| formula | symmetry | method | net magnetic moment μ [μB per atom] | experiment |
|---|---|---|---|---|
| orthorhombic IrGaS3 | Cmc21 | r²SCAN+rVV10 | 0.00 | - |
| tetragonal AgMnLi2P2 | P4/nmm | r²SCAN | 0.00 | - |
| cubic Ta4YSe4S4 | F-43m | PBE | 0.00 | - |
| half-Heusler IrNbGe | - | PBE | 0.00 | - |
| hexagonal Ga3PtRhLa | P-6m2 | PBE | 0.00 | - |
| YHSe | P63/mmc | PBE | 0.00 | - |
| rhombohedral Zr4CeN5 | R-3m | r²SCAN | 0.00 | - |
| rhombohedral ferric oxide | R3m | r²SCAN+U | 0.00 | Fe2O3 (maghemite (γ)): saturation moment per atom 0.476 μB (0 K) |
| Mn3GeO5 | C222 | r²SCAN+U | 0.00 | - |
| orthorhombic Rh2LaB | Cmcm | r²SCAN | 0.00 | - |
| monoclinic Cr2FeO8 | C2/m | r²SCAN+U | 0.00 | - |
| RbTlSeO3 | P-3 | r²SCAN | 0.00 | - |